Simulation summary

## I-42d CuInSe2(101) on I-42d AgGaSe2(101)
r2SCAN+rVV10 results
work of separation: 1.07 J/m^2
smallest cross-interface atomic separation: 2.42 Å
interface dipole Δ: -0.0690 eV

## Y3TaO7(010) [C2221] with a NbTe2(10-1) [C2/m] overlayer
r2SCAN+rVV10 results
remark: this method failed a lab check: work of separation
work of separation: 0.613 J/m^2

## TaN(100) [Fm-3m] with an Os(10-10) [P63/mmc] overlayer
r2SCAN+rVV10 results
work of separation: 4.42 J/m^2
smallest cross-interface atomic separation: 2.37 Å
junction contact potential: 2.05 eV

## MgSe(100) [Fm-3m] with a ScPtSb(100) [F-43m] overlayer
r2SCAN+rVV10 results
work of separation: 0.993 J/m^2
smallest cross-interface atomic separation: 2.67 Å
interface dipole Δ: 0.683 eV